Simulation summary

According to DFT-HSE06, VZrHf₄N₄ (space group Cm, no. 8) has a density of states within about 0.2 eV of the Fermi energy of 0.353 states/eV per atom.